Calculated properties

PBE+D3(BJ) run on NbSTe (R3m) finished: formation energy from the elements = -0.80 eV per atom
r2SCAN+rVV10 run on WS2, two-dimensional structure, bilayer, one layer rotated by 180°, S at the hollow site finished: electron affinity = 4.00 eV
LDA run on Bi2SeTe2, two-dimensional structure, bilayer, parallel stacking, Te over Se finished: ionization energy = 5.26 eV
RPBE run on TiHfN2 (P-6m2) (remark: doubtful: it includes the strain energy of another functional's geometry) finished: formation energy from the elements = -1.39 eV per atom